DFT results

Formula & Symmetry & Theory & Result \\
\hline
SmPmO₂Cl₂ & P4mm & DFT (r2SCAN) & volume 18.0 Å³ per atom \\
TaRu5Ga4 & P4/mmm & DFT (r2SCAN) & mean Bader basin volume (Ta) 12.1 Å³; mean Bader basin volume (Ru) 16.6 Å³; mean Bader basin volume (Ga) 11.2 Å³ \\
barium indium gallium germanide Ba₃InGaGe₂ & Imm2 & DFT (r2SCAN) & mean Bader basin volume (Ba) 31.5 Å³; mean Bader basin volume (In) 31.3 Å³; mean Bader basin volume (Ga) 26.6 Å³; mean Bader basin volume (Ge) 39.1 Å³ \\
Cu₃SbSe₄ & P-43m & DFT (r2SCAN) & bulk modulus 66 GPa \\
cerium palladium copper germanide CePdCuGe₂ & I-4m2 & DFT (r2SCAN) & net moment 0.00 μB per atom \\
calcium neptunium oxide Ca₆NpO₈ & Fm-3m & r²SCAN+U & site moments (Np) 2.58 μB \\
Sc4MgRh2 & R-3m & DFT (r2SCAN) & nearest neighbours (Sc–Rh) 2.54 Å; nearest neighbours (Sc–Mg) 2.87 Å \\
mercury indium bromide HgIn₃Br₃ & R-3 & r²SCAN+rVV10 & energy of formation -0.57 eV per atom \\
barium gold gallium silicide Ba₂Au₃Ga₄Si & P-4m2 & DFT (r2SCAN) & volume 22.5 Å³ per atom \\
Ca2ZnSi & P21/m & DFT (r2SCAN) & reflectance (450 nm) 44 %; reflectance (550 nm) 55 %; reflectance (633 nm) 57 %; reflectance (650 nm) 58 % \\
BaSeHI & C2/m & r²SCAN+rVV10 & energy of formation -1.36 eV per atom \\
Pt₂ThB₂C & I4/mmm & DFT (r2SCAN) & interband ε2 (0.5 eV) 45; interband ε2 (0.75 eV) 26; interband ε2 (1 eV) 15; interband ε2 (1.25 eV) 9.8; interband ε2 (1.5 eV) 12; interband ε2 (2 eV) 12 \\